DFT results

At the r2SCAN meta-GGA level, the Bᵢ defect in β-trisilicon tetranitride (remark: the guest may have taken a host atom's site) shows a Q_Bader(B), q = +1 of 2.24 e and a Q_Bader(B), q = 0 of 2.26 e.

At the ωB97M-V//ωB97X-D3(BJ) level, gaseous ZnEt(NHMe) (name: ethyl(methylamido)zinc) (remark: not checked against measurements) shows a vertical IP of 8.01 eV and a first adiabatic ionization energy of 7.77 eV.

At the ωB97X-D3(BJ) level, the product complex of the gas-phase ligand exchange ScCp3 + Al(CH3)3 → Sc(CH3)Cp2 + Al(CH3)2Cp (S = 0) shows an Al-C internuclear distance for the bond formed in going from reactants to products of 2.04 Å and a Mayer bond order (MBO) of the Al–C bond created during the reaction of 1.07.

According to ωB97M-V//ωB97X-D3(BJ), gaseous SnF2I⁺ (cation of: difluoroiodotin) has a ground-state multiplicity of 1.

At the r2SCAN+rVV10 level, BMe3 adsorbed on hydroxylated α-Al2O3(0001), with 15.3 bridging OH per nm² (molecular adsorption, coverage 0.73 nm⁻²) shows a surface deformation energy of 0.52 eV, a deformation energy of the adsorbate of 1.24 eV, an interaction energy of the deformed adsorbate and surface of -2.31 eV and a change in nonlocal dispersion energy on adsorption of -0.38 eV.

At the B2GP-PLYP-D3(BJ)//ωB97X-D3(BJ) level, the gas-phase dissociative ionization e⁻ + SeH(NHMe) → Se(NHMe) + H⁺ + 2 e⁻ (remark: not checked against measurements) shows a minimum energy thermochemically required for the reaction at 0 K of 16.23 eV.

At the r2SCAN+rVV10 with PBEsol's Born charges and ε∞ level, a (100) superlattice of rutile TiO2 and GeO2 (2 and 2 cation planes in turn, stress-free, space group Pmn21, the ideal rutile cell's axes, single domain at 0 K and fixed strain) (remark: this method missed its lab check; undoped rutile TiO2 comes out much too soft) shows a finite-field dielectric constant along the stacking direction between ±1 MV/cm of 25.7, a ΔP_⊥ at an out-of-plane field of 1 MV/cm of 2.19 μC/cm2 and an energy storage density at 1 MV/cm perpendicular to the layers of 1.09 J/cm³.

According to ωB97M-V//ωB97X-D3(BJ), gaseous Te(OH)⁺ (triplet, cation of: hydroxotellurium) (remark: the singlet is spin-contaminated, so the true gap is probably about twice this) has an electronic energy of the singlet state with respect to the triplet state of 0.27 eV.

According to RPBE-D3//r2SCAN+rVV10, SiMe3(NHSiMe3) adsorbed on bare monoclinic HfO2(-111) (coverage 0.76 per nm², intact) (remark: not checked against measurements; at best metastable, as a reacted form is lower in r2SCAN+rVV10) has an adsorption energy, defined as E(adsorbate/surface) − E(surface) − E(free adsorbate) of -1.20 eV.

At the a collision-limit estimate on r2SCAN-D4//PBE0-D3(BJ) level, the gas-phase reaction Ba(allyl)2 → Ba(allyl) + allyl (remark: not checked against measurements) shows an upper limit of log10 k∞ (k∞ in s⁻¹) at 200 °C of -5.9, an upper limit of log10 k∞ (k∞ in s⁻¹) at 300 °C of -1.6 and an upper limit of log10 k∞ (k∞ in s⁻¹) at 400 °C of 1.4.

According to RPBE ΔSCF on r2SCAN+rVV10 geometries, an O atom (in OH; bonded to H, and to 2 Al and Ni of the surface; one of 2 alike) of reacted H2O2 (split into 2 × OH (on Al and Ni)) on clean NiAl(110) slab (coverage 1.08 × 10¹⁴ cm⁻²) (remark: its lab check passed, but had no case like this; other products may be lower) has a BE(O 1s) relative to the Fermi edge with single-line experimental calibration of 532.56 eV.

At the HSE06 ΔSCF on r2SCAN geometries level, a Ga atom (neighbours O at 1.82, 1.84 and 1.87 Å; H at 1.61 Å; nearest metal Ga at 3.04 Å; 1.61 Å from the defect) at an O vacancy holding two H (charge 0; as two H on metals; the missing O was bonded to 2 In and 1 Ga; nearest metals Ga at 1.8 Å, In at 2.3 Å, In at 2.4 Å, Ga at 3.2 Å and Ga at 3.4 Å) in InGaZnO₄ (amorphous, low density, 5.24 g/cm³) (remark: not checked against measurements; a learned potential made the glass) shows a ΔE_B(Ga 2p) with respect to the pristine-film Ga average of 0.21 eV.

According to harmonic transition-state theory on optB88-vdW//rev-vdW-DF2, the surface dissociation step NH₂* + * → NH* + H* on Hf/N-terminated HfN(100) (remark: the same calculation in rev-vdW-DF2 missed its lab check on barriers; the program warned about an electronic state) has a log10(k_1/s⁻¹), forward step, T = 200 °C of -3.8, a log10(k_1/s⁻¹), forward step, T = 300 °C of -0.8, a log10(k_1/s⁻¹), forward step, T = 400 °C of 1.4 and a 300 °C reverse rate constant per site at unit coverages, log10(k/s⁻¹) of 1.1.

According to r2SCAN+rVV10//rev-vdW-DF2, Co(CH2CHCH) adsorbed on Si-terminated CoSi2(111) (remark: the same calculation in rev-vdW-DF2 missed its lab check) has a ΔE_f (vs. Co(s), CH₄(g), H₂(g)) of 2.85 eV.

At the transition-state theory on optB88-vdW//r2SCAN+rVV10 level, the reaction [C4H10O3P]* + Mo(CO)6 → [C4H10O3P]Mo(CO)5* + CO at a full inhibitor layer of butylphosphonic acid (bound by BuPO3H2 → PC4H10O3* + ½ H2; 5.9 per nm²) on bare (110) face of molybdenum (supercell area 1.54 nm², p_gas = 10 Pa) (remark: not checked against measurements; from a constrained structure, not a true saddle; its electronic state is in doubt; with estimated vibrations) shows an Arrhenius activation energy for reaction from the adsorbed state (250 °C) of 5.95 eV and a log k (base 10, k in s⁻¹) for the surface reaction from the adsorbed state at 250 °C of -48.4.

According to PBE0-D3(BJ)//ωB97X-D3(BJ), the gas-phase ion-pair formation e⁻ + Sc(OMe)3 → Sc(OMe)2⁺ + OCH3⁻ + e⁻ (remark: not checked against measurements) has a minimum energy thermochemically required for the reaction at 0 K of 8.98 eV.

At the ωB97M-V//ωB97X-D3(BJ) level, the gas-phase dissociation NbCl4(NCO)⁻ → NbCl3(NCO) + Cl⁻ (remark: not checked against measurements) shows a D(0 K) of 2.66 eV.

According to ωB97X-D3(BJ), gaseous V(CF3)Cl3⁻ (triplet, anion of: trichloro(trifluoromethyl)vanadium) has a Hirshfeld partial charge on vanadium of 0.23 e, a trifluoromethyl group charge (Hirshfeld) of -0.35 e, a Hirshfeld partial charge on each chlorine atom of -0.29 e, a Hirshfeld spin population on the V atom of 1.84, a Hirshfeld spin population on the CF3 ligand of 0.01 and a Hirshfeld atomic spin population of each Cl of 0.05.

At the r2SCAN+rVV10 level, atomic F adsorbed on a free sheet of graphene (coverage of 0.77 × 10¹⁴ cm⁻²) shows a surface deformation energy of 0.86 eV, an interaction energy of the deformed adsorbate and surface of -2.38 eV, a change in nonlocal dispersion energy on adsorption of -0.07 eV, a change in zero-point vibrational energy on adsorption of 0.06 eV and a harmonic wavenumber of the highest-frequency adsorbate mode of 425 cm-1.

At the LDA on r2SCAN+rVV10 geometries level, a free-standing (110) film of 6 cation layers cut from tetragonal (P42/nmc) ZrO2 (indexed on a 3.6 × 3.6 × 5.2 Å cell, at -3% biaxial strain, bare) (remark: not checked against measurements) shows an E_rel of the parent bulk at equal strain (ref. unstrained bulk m-phase, P21/c) of 69.0 meV per cation.

At the CCSD(T)//ωB97X-D3(BJ) level, gaseous SiHBr2 (name: dibromosilyl radical) shows a first adiabatic ionization energy of 7.61 eV.

At the HSE06 hybrid DFT level, the Fᵢ defect in silicon carbodiimide nitride (Si₂CN₄) (Aea2, No. 41) (remark: a lower state may be missing; the guest may have taken a host atom's site; the host's gap may be too narrow; this method missed its lab check) shows a (-1/0) thermodynamic transition level above the valence band edge of 1.51 eV and a (-1/0) thermodynamic transition level below the conduction band edge of 4.30 eV.

According to optB88-vdW//r2SCAN+rVV10, the reaction Ru(tmm)(CO)3 → C7H5O3Ru* + H* (by C-H scission; Ru(tmm)(CO)3 = tricarbonyl(trimethylenemethane)ruthenium) on amorphous WO₃ slab with a surface OH density of 4.1 per nm², modeling the native oxide on tungsten (1.46 nm² periodic slab model) (remark: r2SCAN+rVV10 missed its lab check on barriers; one patch of a glass that a learned potential made) has a transition-state energy relative to the adsorbed state of 2.02 eV and a ΔE‡ relative to the separated reactants of 1.18 eV.

According to RPBE on rescaled rev-vdW-DF2 geometries, C-doped stepped Ir(211) (one dopant atom on the Ir site 4.6 Å below the surface) (C does not stay on-site when relaxed) (remark: the same calculation in rev-vdW-DF2 missed its lab check on pure metals) has a formation energy of substitutional C at the Ir site with respect to CH₄(g) − 2 H₂(g) and Ir(s) of 4.32 eV.